Computed values

β-Ga2O3 (space group C2/m), N on O's site next to S on O's site, charge 0, spin 1/2, on the O site with 3 Ga at a mean 1.91 Å and the O site with 3 Ga at a mean 1.87 Å, about C1 symmetry, nucleus: Ga with 2 O at 1.82 to 1.84 Å, 1 N at 1.86 Å and 1 S at 2.19 Å, 1.86 Å from the atom with the most spin
functional: HSE06 hybrid DFT
remark: this charge is never the stable one; the isotropic part lacks core polarization
⁶⁹Ga A-tensor eigenvalue of least magnitude: -126 MHz
⁶⁹Ga A-tensor eigenvalue of intermediate magnitude: -133 MHz
⁶⁹Ga principal hyperfine coupling constant (largest in magnitude): -135 MHz

wurtzite GaN (space group P63mc), Mn on Ga's site next to interstitial F, charge -1, spin 2, about Cs symmetry, nucleus: Ga with 4 N at 1.96 to 2.01 Å and 1 F at 2.04 Å, 3.15 Å from the atom with the most spin, mean of 2 alike
functional: HSE06 hybrid DFT
remark: the isotropic part lacks core polarization
⁶⁹Ga A-tensor eigenvalue of least magnitude: 4.07 MHz
⁶⁹Ga A-tensor eigenvalue of intermediate magnitude: 4.10 MHz
⁶⁹Ga principal hyperfine coupling constant (largest in magnitude): 6.90 MHz

gallium monoarsenide, Zn_Ga-V_As associate, charge -1, spin 1/2, about Cs symmetry, nucleus: Ga with 3 As at 2.51 to 2.64 Å and 1 Ga at 2.88 Å, 3.55 Å from the atom with the most spin, mean of 2 alike
functional: HSE06 hybrid DFT
remark: this charge is never the stable one; the isotropic part lacks core polarization
⁶⁹Ga A-tensor eigenvalue of least magnitude: 230 MHz
⁶⁹Ga A-tensor eigenvalue of intermediate magnitude: 238 MHz
⁶⁹Ga principal hyperfine coupling constant (largest in magnitude): 260 MHz